Task: estimate the ωB97X-D3(BJ) result for an intermediate in the gas-phase ligand metathesis TiHCl₃ + BH₃ → TiH₂Cl₂ + BH₂Cl (S = 0, new bonds formed and old bonds not yet broken).
Answer: entropy relative to the separated reactants at 298 K and 1 bar -151.2 J/(mol K), internuclear distance R(Ti–B) of the additional bond between the two reactant fragments 2.22 Å, Mayer bond order for the additional inter-reactant Ti-B bond 0.45, internuclear distance R(Ti–H) of the additional bond between the two reactant fragments 1.99 Å, Mayer bond order for the additional inter-reactant Ti-H bond 0.24 and Hirshfeld group charge Q of the atoms originating from the first reactant 0.07 e